Calculated properties

- Nb [Im-3m], in shear on (110) along [1-11], other stresses relaxed: r2SCAN (remark: the structure may change to another form before the highest stress) d(Nb–Nb) (most elongated Nb–Nb bond, shear strain γ = 2.4%) 2.892 Å, d(Nb–Nb) (most elongated Nb–Nb bond, shear strain γ = 3.5%) 2.907 Å, d(Nb–Nb) (most elongated Nb–Nb bond, shear strain γ = 5.2%) 2.932 Å, d(Nb–Nb) (most elongated Nb–Nb bond, shear strain γ = 7%) 2.959 Å, d(Nb–Nb) (most elongated Nb–Nb bond, shear strain γ = 10.5%) 3.004 Å, d(Nb–Nb) (most elongated Nb–Nb bond, shear strain γ = 14%) 3.047 Å